According to r2SCAN+rVV10, a free-standing (101) film of 4 cation layers cut from anatase (I41/amd) TiO2 (bare) (remark: not checked against measurements; these methods wrongly put other TiO2 phases below rutile) has an energy relative to bulk rutile (P42/mnm) of 250.4 meV per cation and a total energy of the uncleaved crystal relative to that of bulk rutile (space group P42/mnm) of -4.3 meV per cation.